DFT results

compound	symmetry	case	observed	theory	remark	result
WSi5C6	P2	C-site P (P_C) (next to 3 Si and 1 W), 1 in 12	-	GFN1-xTB (tight binding)	-	density of states within about 0.4 eV of the Fermi energy 0.397 states/eV per atom
Ga5As2Sb3	I-4m2	(100) facet, 4.2 Å film	-	r2SCAN	-	electron affinity 3.94 eV
Ca4FeMnNiC5	Cm	-	-	HSE06	-	theoretical band gap 0.00 eV
TaMoCuAl8	Cm	neutral Al vacancy (next to 8 Al, 1 Mo and 3 Ta), 33-atom cell	-	r2SCAN-L	-	density of states within about 0.4 eV of the Fermi energy 0.322 states/eV per atom
NiYb	Pnma	(010) facet, 9.7 Å film	-	PET-OMat-S (machine-learned potential)	-	specific surface energy 1.30 J m-2
LaNb2Al4	I4/mmm	-	-	HSE06	-	density of states within about 0.4 eV of the Fermi energy 0.577 states/eV per atom
Zr3Se4	C2/m	(001) facet, 11.8 Å film	-	r2SCAN	-	density of states within about 0.2 eV of the Fermi energy 0.292 states/eV per atom
ZrSn2S4Se2	C2/m	-	-	rVV10	-	bulk elastic modulus 35 GPa
CsCaSbBr6	P312	(11-20) facet, 3.7 Å film	-	HSE06	-	theoretical minimum vertical band gap 2.988 eV
In3Ga3SSe5	Cm	isolated sheet, 2 layers	-	HISS	doubtful	ionization potential (IP) 6.38 eV
YLuS3	Cmcm	-	-	HSE06	-	theoretical widest gap in the density of states around EF 1.565 eV; theoretical energy gap between occupied and unoccupied states 1.565 eV
SrCaZr2O6	Pmn2_1	-	-	MS0	doubtful	reciprocal of the direction-averaged inverse hole effective mass 3.533 m₀
Ir4Ni	R-3m	Cu substituting for Ni, 1 in 7	-	HSE06	-	substitution energy E_sub 0.02 eV
WMoSSe3	P2_1/m	isolated sheet, 1 layer	-	HSE06+D3	-	theoretical minimum vertical band gap 2.168 eV
Zr4NbGa3	I4/mcm	-	-	vdW-DF3-opt2	-	theoretical band gap 0.00 eV
Ba4SrGaAl5	P-6m2	neutral Al vacancy (V_Al) (6-fold site), 33-atom cell	-	WC	-	density of states within about 0.4 eV of the Fermi energy 0.675 states/eV per atom
TiWMo2Co12	P-6m2	Mo-site Re (Re_Mo), 1 in 6	-	PBEsol	-	density of states within about 0.4 eV of the Fermi energy 0.941 states/eV per atom
ilmenite magnesium metastannate	-	-	MgSnO3 (phase not stated): optical gap 3.38 eV (film, direct allowed, spray-deposited from 1:1 Mg:Sn solution, annealed at 500 C, Tauc plot)	vdW-DF3-opt2	-	theoretical band gap 2.55 eV
Ta8Se3S	I4mm	-	-	rev-vdW-DF2	-	average volume per atom 18.5 A^3/atom
BaPdN	P4_2/mmc	neutral interstitial H atom (H_i), 24-atom cell, from the pure elements	-	mBEEF	doubtful: it includes the strain energy of another functional's geometry	defect formation energy 0.38 eV
Ga4BP4Sb	R3m	-	-	r2SCAN	-	density of states within about 0.2 eV of the Fermi energy 0.084 states/eV per atom
Sn5Ge7	P-4m2	Ge-site In (In_Ge) (site 4 of 4), 1 in 14	-	vdW-DF3-opt1	-	substitution energy E_sub 0.33 eV
Ga2AlP2As	P3m1	P-site Sn (Sn_P) (site 3 of 4), 1 in 12	-	HSE06	doubtful: it includes the strain energy of another functional's geometry	substitution energy E_sub 2.45 eV
dreyerite (bismuth vanadate)	-	Bi-site Re (Re_Bi), 1 in 6	-	r2SCAN	-	lattice parameter a 7.396 Å; c lattice constant 6.318 Å; average nearest-neighbor distance at the 8-coordinate dopant site 2.274 Å; change in average atomic volume 0.170 %